Simulation summary

Task: estimate the r²SCAN result for Pt14CuGe [Cmmm].
Answer: electronic density of states at the Fermi level N(EF) 0.86 per eV per atom

Task: estimate the r²SCAN+U result for AgCu2SiF8 [P-1].
Answer: principal EFG component Vzz at the Ag site 10.4 ×10²¹ V/m², asymmetry parameter of the electric field gradient at Ag 0.92, principal EFG component Vzz at the Cu site 8.18 ×10²¹ V/m², asymmetry parameter of the electric field gradient at Cu 0.74, abs(CQ) for Cu 43.5 MHz and highest Cu NQR frequency 23.7 MHz